* Cd2Zn2Te3Se (space group #160): PBEsol (remark: doubtful: the cell and its end members may not have kept one structure) energy of mixing from CdZnSe2 and CdZnTe2 in the R3m structure -1.861 meV/atom